Computed values

Compound	Symmetry	Theory	1D u_rms(Bi) at 0 K [Å]	1D u_rms(Al) at 0 K [Å]	1D u_rms(S) at 0 K [Å]
BiAl2S4	P4/nnc, #126	r²SCAN	0.037	0.054	0.054